Computed values

HSE06+D3 gives Bi₃Al₃Mo₂Se₁₃ (space group P312) (no spin) a calculated minimum vertical gap between the valence and conduction bands of 1.57 eV and a mass per unit volume of 6.69 g/cm^3.

r²SCAN+rVV10 gives the (101̄2) surface plane of KTaTe₂ (space group P6₃/mmc) a surface energy σ of 0.43 J m-2.

r²SCAN+U gives MnHf(BO₃)₂ (space group R3̄) a G of 70 GPa and a tensile modulus of 182 GPa.

Experimentally, Co (Fm-3m) has a mean surface energy of 2.282 J/m² (high temperature, near melting point). DFT-r2SCAN predicts that the (111) surface of Co (space group Fm-3m) has a surface energy σ of 2.41 J m-2.

HSE06+D3 predicts that KMo₂O₄F₅ (space group Pmn2₁) has a calculated minimum vertical gap between the valence and conduction bands of 5.41 eV, a calculated Eg^SOC of 4.48 eV, a mass per unit volume of 3.75 g/cm^3 and an energy above the lowest-energy combination of other phases of 3 meV atom⁻¹.

DFT-r2SCAN predicts that Zr₃Ni₅Pt₄ (space group P3̄m1) has a mass per unit volume of 12.81 g/cm^3, an energy of cohesion of 5.97 eV per atom and a DOS(EF) of 0.285 per eV per atom.

DFT-r2SCAN gives Cu6AuO8 (space group P2/m) a formation enthalpy of -0.61 eV per atom.

optB86b-vdW predicts that K₂PdAu₂ (space group Cmce) has a mass per unit volume of 7.38 g/cm^3, an energy above the lowest-energy combination of other phases of 22 meV atom⁻¹ and a DOS(EF) of 0.25 per eV per atom.